- AlTi4N3 MAX phase: DFT (r2SCAN) optical absorption per unit volume of a small spherical particle in water between 400 and 700 nm 19 μm²/μm³, optical absorption per unit volume of a small spherical particle in water between 700 and 1350 nm 3.7 μm²/μm³
- ScSn (space group Cmcm, #63): DFT (r2SCAN) optical absorption per unit volume of a small spherical particle in water between 400 and 700 nm 13 μm²/μm³, optical absorption per unit volume of a small spherical particle in water between 700 and 1350 nm 6.8 μm²/μm³
- InBi (space group P4/nmm, #129): r2SCAN+rVV10 optical absorption per unit volume of a small spherical particle in water between 400 and 700 nm 12 μm²/μm³, optical absorption per unit volume of a small spherical particle in water between 700 and 1350 nm 2.5 μm²/μm³
- La2Pd3PtAl4 (space group P-4m2, #115): DFT (r2SCAN) optical absorption per unit volume of a small spherical particle in water between 400 and 700 nm 30 μm²/μm³, optical absorption per unit volume of a small spherical particle in water between 700 and 1350 nm 5.2 μm²/μm³
- Y2As (space group Cmcm): r2SCAN+rVV10 optical absorption per unit volume of a small spherical particle in water between 400 and 700 nm 18 μm²/μm³, optical absorption per unit volume of a small spherical particle in water between 700 and 1350 nm 8.7 μm²/μm³
- Mg5Ru (space group C2/m, #12): DFT (r2SCAN) optical absorption per unit volume of a small spherical particle in water between 400 and 700 nm 12 μm²/μm³, optical absorption per unit volume of a small spherical particle in water between 700 and 1350 nm 5.5 μm²/μm³
- Sc3InP (space group Pm-3m, #221): DFT (r2SCAN) optical absorption per unit volume of a small spherical particle in water between 400 and 700 nm 16 μm²/μm³, optical absorption per unit volume of a small spherical particle in water between 700 and 1350 nm 3.2 μm²/μm³
- Hf3CuBi (space group C2/m): DFT (r2SCAN) optical absorption per unit volume of a small spherical particle in water between 400 and 700 nm 15 μm²/μm³, optical absorption per unit volume of a small spherical particle in water between 700 and 1350 nm 5.1 μm²/μm³
- Ca2AgIn (space group P4/mmm): DFT (r2SCAN) optical absorption per unit volume of a small spherical particle in water between 400 and 700 nm 31 μm²/μm³, optical absorption per unit volume of a small spherical particle in water between 700 and 1350 nm 8.7 μm²/μm³
- SrAu3Ga4 (space group P4/mmm): DFT (r2SCAN) optical absorption per unit volume of a small spherical particle in water between 400 and 700 nm 17 μm²/μm³, optical absorption per unit volume of a small spherical particle in water between 700 and 1350 nm 3.7 μm²/μm³
- CaSc5Pt6 (space group Cmmm, #65): DFT (r2SCAN) optical absorption per unit volume of a small spherical particle in water between 400 and 700 nm 34 μm²/μm³, optical absorption per unit volume of a small spherical particle in water between 700 and 1350 nm 5.0 μm²/μm³
- Ag2AuSn2 (space group P-1, #2): DFT (r2SCAN) optical absorption per unit volume of a small spherical particle in water between 400 and 700 nm 15 μm²/μm³, optical absorption per unit volume of a small spherical particle in water between 700 and 1350 nm 3.2 μm²/μm³
- TiVFe4 (space group F-43m, #216): DFT (r2SCAN) optical absorption per unit volume of a small spherical particle in water between 400 and 700 nm 13 μm²/μm³, optical absorption per unit volume of a small spherical particle in water between 700 and 1350 nm 3.6 μm²/μm³
- FeCoIrGa (space group F-43m): DFT (r2SCAN) optical absorption per unit volume of a small spherical particle in water between 400 and 700 nm 12 μm²/μm³, optical absorption per unit volume of a small spherical particle in water between 700 and 1350 nm 6.2 μm²/μm³
- AuP3 (space group Pmmn, #59): DFT (r2SCAN) optical absorption per unit volume of a small spherical particle in water between 400 and 700 nm 8.4 μm²/μm³, optical absorption per unit volume of a small spherical particle in water between 700 and 1350 nm 6.0 μm²/μm³
- NiCu (space group Pmmn, #59): DFT (r2SCAN) optical absorption per unit volume of a small spherical particle in water between 400 and 700 nm 18 μm²/μm³, optical absorption per unit volume of a small spherical particle in water between 700 and 1350 nm 4.1 μm²/μm³
- Dy3Sc2S7 (space group C2/m, #12): DFT (r2SCAN) optical absorption per unit volume of a small spherical particle in water between 400 and 700 nm 1.7 μm²/μm³, optical absorption per unit volume of a small spherical particle in water between 700 and 1350 nm 8.7 μm²/μm³
- La2Au4ZnAl3 (space group P-4m2): DFT (r2SCAN) optical absorption per unit volume of a small spherical particle in water between 400 and 700 nm 26 μm²/μm³, optical absorption per unit volume of a small spherical particle in water between 700 and 1350 nm 5.4 μm²/μm³
- ScHfCu4 (space group P4/mmm): DFT (r2SCAN) optical absorption per unit volume of a small spherical particle in water between 400 and 700 nm 14 μm²/μm³, optical absorption per unit volume of a small spherical particle in water between 700 and 1350 nm 5.6 μm²/μm³
- CaScPt2Ga (space group I-4m2, #119): DFT (r2SCAN) optical absorption per unit volume of a small spherical particle in water between 400 and 700 nm 19 μm²/μm³, optical absorption per unit volume of a small spherical particle in water between 700 and 1350 nm 8.7 μm²/μm³
- CaLaCuGe3 (space group Fmmm, #69): DFT (r2SCAN) optical absorption per unit volume of a small spherical particle in water between 400 and 700 nm 13 μm²/μm³, optical absorption per unit volume of a small spherical particle in water between 700 and 1350 nm 5.7 μm²/μm³
- Y2Ni3PtP4 (space group P-4m2): DFT (r2SCAN) optical absorption per unit volume of a small spherical particle in water between 400 and 700 nm 16 μm²/μm³, optical absorption per unit volume of a small spherical particle in water between 700 and 1350 nm 6.2 μm²/μm³
- Zr5Ir3 (space group P63/mcm, #193): DFT (r2SCAN) optical absorption per unit volume of a small spherical particle in water between 400 and 700 nm 12 μm²/μm³, optical absorption per unit volume of a small spherical particle in water between 700 and 1350 nm 3.9 μm²/μm³
- La2Pt3Zn (space group Fmmm, #69): DFT (r2SCAN) optical absorption per unit volume of a small spherical particle in water between 400 and 700 nm 14 μm²/μm³, optical absorption per unit volume of a small spherical particle in water between 700 and 1350 nm 7.6 μm²/μm³